the coincidence interface of IrAl(110) with O-terminated α-quartz SiO2(0001), matched at 10:6 surface cells, rotated by 0°, SiO2 strained by 1.4% and -0.6% by r2SCAN (remark: not checked against measurements; an idealized interface; a lower structure may exist; the partner has distorted; the bare oxygen-rich face may have a lower form) => cleavage work within the IrAl film or substrate, leaving its interfacial layer attached 3.75 J/m^2